Simulation summary

Task: estimate the r2SCAN+rVV10 result for a T-phase (P4mm) BaTiO$_{3}$ (001) layer between two grounded Al (001) contacts (17 cation planes thick, ending in BaO, fcc Al strained to fit the film, abrupt single-domain model, planes counted from the interface that the polarization points away from) (remark: not checked against measurements; an electrode reconstructed).
Answer: layer-resolved out-of-plane cation–anion polar shift (cation layer 7) 0.09 Å, layer-resolved out-of-plane cation–anion polar shift (cation layer 8) 0.08 Å, layer-resolved out-of-plane cation–anion polar shift (cation layer 9) 0.04 Å, layer-resolved out-of-plane cation–anion polar shift (cation layer 10) 0.01 Å, layer-resolved out-of-plane cation–anion polar shift (cation layer 11) -0.03 Å and layer-resolved out-of-plane cation–anion polar shift (cation layer 12) -0.08 Å

Task: estimate the r2SCAN+rVV10 result for (001)-oriented polar orthorhombic Hf$_{0.5}$Zr$_{0.5}$O$_{2}$ (space group Pca2_1) between short-circuited (110)-oriented tungsten electrodes (8 cation planes thick, ordered alloy, bcc W strained to fit the film, abrupt single-domain model, polarization counted from cubic fluorite, with W in place of all the outermost cations and 1 O added for each outermost cation at its top interface, polarized away from the top interface, planes counted from the interface that the polarization points away from) (remark: not checked against measurements; the film became distorted at an interface).
Answer: layer-resolved out-of-plane cation–anion polar shift (cation layer 7) 0.29 Å

Q: What does r2SCAN+rVV10 give for a P4mm BaTiO$_{3}$(001) ferroelectric capacitor with SrO-terminated SrRuO$_{3}$(001) top and bottom electrodes in short circuit (single-domain TiO$_{2}$-terminated slab at -0.6% biaxial misfit strain, 17 cation layers thick, cubic perovskite SrRuO$_{3}$ constrained to the slab's in-plane lattice, abrupt contacts, polarization directed away from the contact where layer numbering starts) (remark: not checked against measurements)?
A: The layer-resolved out-of-plane cation–anion polar shift (cation layer 7) is 0.11 Å, the layer-resolved out-of-plane cation–anion polar shift (cation layer 8) is 0.08 Å, the layer-resolved out-of-plane cation–anion polar shift (cation layer 9) is 0.11 Å, the layer-resolved out-of-plane cation–anion polar shift (cation layer 10) is 0.08 Å, the layer-resolved out-of-plane cation–anion polar shift (cation layer 11) is 0.11 Å and the layer-resolved out-of-plane cation–anion polar shift (cation layer 12) is 0.08 Å.

Q: What does r2SCAN+rVV10 give for a T-phase (P4mm) KNbO$_{3}$ (001) layer between two grounded Al (001) contacts (17 cation planes thick, ending in NbO2, fcc Al strained to fit the film, abrupt single-domain model, planes counted from the interface that the polarization points away from) (remark: not checked against measurements)?
A: The layer-resolved out-of-plane cation–anion polar shift (cation layer 7) is 0.16 Å, the layer-resolved out-of-plane cation–anion polar shift (cation layer 8) is 0.10 Å, the layer-resolved out-of-plane cation–anion polar shift (cation layer 9) is 0.15 Å, the layer-resolved out-of-plane cation–anion polar shift (cation layer 10) is 0.10 Å, the layer-resolved out-of-plane cation–anion polar shift (cation layer 11) is 0.14 Å and the layer-resolved out-of-plane cation–anion polar shift (cation layer 12) is 0.08 Å.

Task: estimate the r2SCAN+rVV10 result for a wurtzite GaN(0001) capacitor with Zr-terminated ZrB$_{2}$(0001) electrodes under short-circuit boundary conditions (8 cation monolayers, AlB$_{2}$-structured ZrB$_{2}$ epitaxially strained to the film, atomically sharp interfaces, single domain, layers counted from the interface P points away from) (remark: not checked against measurements).
Answer: layer-resolved out-of-plane cation–anion polar shift (cation layer 7) 0.68 Å and layer-resolved out-of-plane cation–anion polar shift (cation layer 8) -0.99 Å

Q: What does r2SCAN+rVV10 give for the Pt(111)/wz-Al$_{0.67}$Sc$_{0.33}$N(0001)/Pt(111) heterostructure under short-circuit conditions (8 cation planes thick, ordered alloy with zigzag chains of the rarer cation, fcc Pt strained to fit the film, abrupt single-domain model, with 1/3 H added for each outermost cation at its top interface, polarized away from the top interface, planes counted from the interface that the polarization points away from) (remark: not checked against measurements)?
A: The layer-resolved out-of-plane cation–anion polar shift (cation layer 7) is 0.51 Å and the layer-resolved out-of-plane cation–anion polar shift (cation layer 8) is 0.56 Å.

Task: estimate the r2SCAN+rVV10 result for the Pt(111)/wz-Al$_{0.86}$Sc$_{0.14}$N(0001)/Pt(111) heterostructure under short-circuit conditions (t = 8 cation layers, ordered zigzag chains of minority cations, fcc Pt strained to film, monodomain, abrupt interfaces, layers numbered along +P) (remark: not checked against measurements).
Answer: layer-resolved out-of-plane cation–anion polar shift (cation layer 7) 0.56 Å and layer-resolved out-of-plane cation–anion polar shift (cation layer 8) 0.61 Å

Q: What does r2SCAN+rVV10 give for a T-phase (P4mm) BaTiO$_{3}$ (001) layer between two grounded Ag (001) contacts (16 cation planes thick, ending in TiO2 below and BaO above, fcc Ag strained to fit the film, abrupt single-domain model, polarized toward the top interface, reached by spontaneous reversal from the opposite polarity, planes counted from the interface that the polarization points away from) (remark: not checked against measurements)?
A: The layer-resolved out-of-plane cation–anion polar shift (cation layer 7) is 0.14 Å, the layer-resolved out-of-plane cation–anion polar shift (cation layer 8) is 0.12 Å, the layer-resolved out-of-plane cation–anion polar shift (cation layer 9) is 0.14 Å, the layer-resolved out-of-plane cation–anion polar shift (cation layer 10) is 0.12 Å, the layer-resolved out-of-plane cation–anion polar shift (cation layer 11) is 0.14 Å and the layer-resolved out-of-plane cation–anion polar shift (cation layer 12) is 0.12 Å.

Q: What does r2SCAN+rVV10 give for a P4mm PbTiO$_{3}$(001) ferroelectric capacitor with RuO$_{2}$-terminated SrRuO$_{3}$(001) top and bottom electrodes in short circuit (13 cation planes thick, ending in PbO, cubic perovskite SrRuO3 strained to fit the film, abrupt single-domain model, planes counted from the interface that the polarization points away from) (remark: not checked against measurements)?
A: The layer-resolved out-of-plane cation–anion polar shift (cation layer 7) is 0.25 Å, the layer-resolved out-of-plane cation–anion polar shift (cation layer 8) is 0.21 Å, the layer-resolved out-of-plane cation–anion polar shift (cation layer 9) is 0.26 Å, the layer-resolved out-of-plane cation–anion polar shift (cation layer 10) is 0.21 Å, the layer-resolved out-of-plane cation–anion polar shift (cation layer 11) is 0.26 Å and the layer-resolved out-of-plane cation–anion polar shift (cation layer 12) is 0.21 Å.

Task: estimate the r2SCAN+rVV10 result for a wurtzite-phase GaN (0001) layer between two grounded Ta-terminated TaN (111) contacts (8 cation planes thick, rock-salt TaN strained to fit the film, single domain, planes counted from the interface that the polarization points away from) (remark: not checked against measurements; an interface reacted).
Answer: layer-resolved out-of-plane cation–anion polar shift (cation layer 7) 0.65 Å and layer-resolved out-of-plane cation–anion polar shift (cation layer 8) -1.92 Å

Task: estimate the r2SCAN+rVV10 result for a T-phase (P4mm) BaTiO$_{3}$ (001) layer between two grounded Rh (001) contacts (16 cation planes thick, ending in TiO2 below and BaO above, fcc Rh strained to fit the film, abrupt single-domain model, polarized toward the top interface, reached by spontaneous reversal from the opposite polarity, planes counted from the interface that the polarization points away from) (remark: not checked against measurements).
Answer: layer-resolved out-of-plane cation–anion polar shift (cation layer 7) 0.15 Å, layer-resolved out-of-plane cation–anion polar shift (cation layer 8) 0.14 Å, layer-resolved out-of-plane cation–anion polar shift (cation layer 9) 0.15 Å, layer-resolved out-of-plane cation–anion polar shift (cation layer 10) 0.14 Å, layer-resolved out-of-plane cation–anion polar shift (cation layer 11) 0.15 Å and layer-resolved out-of-plane cation–anion polar shift (cation layer 12) 0.14 Å

Task: estimate the r2SCAN+rVV10 result for a wurtzite AlN(0001) capacitor with B-terminated TiB$_{2}$(0001) electrodes under short-circuit boundary conditions (8 cation monolayers, AlB$_{2}$-structured TiB$_{2}$ epitaxially strained to the film, atomically sharp interfaces, single domain, layers counted from the interface P points away from) (remark: not checked against measurements).
Answer: layer-resolved out-of-plane cation–anion polar shift (cation layer 7) 0.60 Å and layer-resolved out-of-plane cation–anion polar shift (cation layer 8) 0.62 Å

Q: What does r2SCAN+rVV10 give for a short-circuited capacitor of tetragonal P4mm BaTiO$_{3}$(001) with O-terminated RuO$_{2}$(110) electrodes (11 cation planes thick, ending in BaO, rutile RuO2 strained to fit the film, single domain, planes counted from the interface that the polarization points away from) (remark: not checked against measurements; an interface reacted)?
A: The layer-resolved out-of-plane cation–anion polar shift (cation layer 7) is 0.09 Å, the layer-resolved out-of-plane cation–anion polar shift (cation layer 8) is 0.09 Å, the layer-resolved out-of-plane cation–anion polar shift (cation layer 9) is 0.12 Å, the layer-resolved out-of-plane cation–anion polar shift (cation layer 10) is 0.05 Å and the layer-resolved out-of-plane cation–anion polar shift (cation layer 11) is -0.01 Å.

Task: estimate the r2SCAN+rVV10 result for a wurtzite-phase Al$_{0.67}$Sc$_{0.33}$N (0001) layer between two grounded Ti-terminated TiN (111) contacts (8 cation layers, cation-ordered alloy with the minority species in zigzag chains, rocksalt-structured TiN strained into lattice match with the film, sharp-interface monodomain model, layers indexed from the interface at the tail of P) (remark: not checked against measurements; the electrode is strained by up to 5.6%).
Answer: layer-resolved out-of-plane cation–anion polar shift (cation layer 7) 0.53 Å and layer-resolved out-of-plane cation–anion polar shift (cation layer 8) 0.56 Å

Task: estimate the r2SCAN+rVV10 result for a T-phase (P4mm) PbZr$_{0.5}$Ti$_{0.5}$O$_{3}$ (001) layer between two grounded Cu (001) contacts (17 cation planes thick, ending in PbO, ordered alloy, fcc Cu strained to fit the film, single domain, planes counted from the interface that the polarization points away from) (remark: not checked against measurements; an interface reacted).
Answer: layer-resolved out-of-plane cation–anion polar shift (cation layer 7) 0.48 Å, layer-resolved out-of-plane cation–anion polar shift (cation layer 8) 0.36 Å, layer-resolved out-of-plane cation–anion polar shift (cation layer 9) 0.49 Å, layer-resolved out-of-plane cation–anion polar shift (cation layer 10) 0.36 Å, layer-resolved out-of-plane cation–anion polar shift (cation layer 11) 0.49 Å and layer-resolved out-of-plane cation–anion polar shift (cation layer 12) 0.36 Å

Q: What does r2SCAN+rVV10 give for a T-phase (P4mm) PbTiO$_{3}$ (001) layer between two grounded Pd (001) contacts (16 cation planes thick, ending in TiO2 below and PbO above, fcc Pd strained to fit the film, abrupt single-domain model, polarized away from the top interface, planes counted from the interface that the polarization points away from) (remark: not checked against measurements)?
A: The layer-resolved out-of-plane cation–anion polar shift (cation layer 7) is 0.21 Å, the layer-resolved out-of-plane cation–anion polar shift (cation layer 8) is 0.18 Å, the layer-resolved out-of-plane cation–anion polar shift (cation layer 9) is 0.21 Å, the layer-resolved out-of-plane cation–anion polar shift (cation layer 10) is 0.18 Å, the layer-resolved out-of-plane cation–anion polar shift (cation layer 11) is 0.21 Å and the layer-resolved out-of-plane cation–anion polar shift (cation layer 12) is 0.18 Å.

Task: estimate the r2SCAN+rVV10 result for a short-circuited TiN(001)/PbTiO$_{3}$(001)/TiN(001) heterostructure with PbTiO$_{3}$ in the tetragonal P4mm phase (17 cation planes thick, ending in TiO2, rock-salt TiN strained to fit the film, abrupt single-domain model, planes counted from the interface that the polarization points away from) (remark: not checked against measurements; the electrode is strained by up to 8.1%).
Answer: layer-resolved out-of-plane cation–anion polar shift (cation layer 7) 0.31 Å, layer-resolved out-of-plane cation–anion polar shift (cation layer 8) 0.41 Å, layer-resolved out-of-plane cation–anion polar shift (cation layer 9) 0.30 Å, layer-resolved out-of-plane cation–anion polar shift (cation layer 10) 0.38 Å, layer-resolved out-of-plane cation–anion polar shift (cation layer 11) 0.28 Å and layer-resolved out-of-plane cation–anion polar shift (cation layer 12) 0.34 Å

Task: estimate the r2SCAN+rVV10 result for a P4mm KNbO$_{3}$(001) ferroelectric capacitor with MoO$_{2}$-terminated SrMoO$_{3}$(001) top and bottom electrodes in short circuit (17 cation planes thick, ending in KO, cubic perovskite SrMoO3 strained to fit the film, abrupt single-domain model, planes counted from the interface that the polarization points away from) (remark: not checked against measurements).
Answer: layer-resolved out-of-plane cation–anion polar shift (cation layer 7) 0.08 Å, layer-resolved out-of-plane cation–anion polar shift (cation layer 8) 0.14 Å, layer-resolved out-of-plane cation–anion polar shift (cation layer 9) 0.08 Å, layer-resolved out-of-plane cation–anion polar shift (cation layer 10) 0.13 Å, layer-resolved out-of-plane cation–anion polar shift (cation layer 11) 0.08 Å and layer-resolved out-of-plane cation–anion polar shift (cation layer 12) 0.13 Å

Task: estimate the r2SCAN+rVV10 result for a P4mm PbZr$_{0.5}$Ti$_{0.5}$O$_{3}$(001) ferroelectric capacitor with VO$_{2}$-terminated SrVO$_{3}$(001) top and bottom electrodes in short circuit (17 cation planes thick, ending in PbO, ordered alloy, cubic perovskite SrVO3 strained to fit the film, abrupt single-domain model, planes counted from the interface that the polarization points away from) (remark: not checked against measurements).
Answer: layer-resolved out-of-plane cation–anion polar shift (cation layer 7) 0.42 Å, layer-resolved out-of-plane cation–anion polar shift (cation layer 8) 0.32 Å, layer-resolved out-of-plane cation–anion polar shift (cation layer 9) 0.42 Å, layer-resolved out-of-plane cation–anion polar shift (cation layer 10) 0.32 Å, layer-resolved out-of-plane cation–anion polar shift (cation layer 11) 0.42 Å and layer-resolved out-of-plane cation–anion polar shift (cation layer 12) 0.32 Å

Task: estimate the r2SCAN+rVV10 result for a T-phase (P4mm) BaTiO$_{3}$ (001) layer between two grounded Fe (001) contacts (17 cation planes thick, ending in TiO2, bcc Fe strained to fit the film, abrupt single-domain model, planes counted from the interface that the polarization points away from) (remark: not checked against measurements).
Answer: layer-resolved out-of-plane cation–anion polar shift (cation layer 7) 0.13 Å, layer-resolved out-of-plane cation–anion polar shift (cation layer 8) 0.11 Å, layer-resolved out-of-plane cation–anion polar shift (cation layer 9) 0.13 Å, layer-resolved out-of-plane cation–anion polar shift (cation layer 10) 0.11 Å, layer-resolved out-of-plane cation–anion polar shift (cation layer 11) 0.13 Å and layer-resolved out-of-plane cation–anion polar shift (cation layer 12) 0.10 Å

Task: estimate the r2SCAN+rVV10 result for a shorted capacitor of polar (Pca21) Hf0.5Zr0.5O2 (111) between Ru(0001) electrodes (10 cation planes thick, ordered alloy, hcp Ru strained to fit the film, abrupt single-domain model, polarization counted from cubic fluorite, planes counted from the interface that the polarization points away from) (remark: not checked against measurements).
Answer: layer-resolved out-of-plane cation–anion polar shift (cation layer 7) 0.18 Å, layer-resolved out-of-plane cation–anion polar shift (cation layer 8) 0.18 Å, layer-resolved out-of-plane cation–anion polar shift (cation layer 9) 0.17 Å and layer-resolved out-of-plane cation–anion polar shift (cation layer 10) 0.22 Å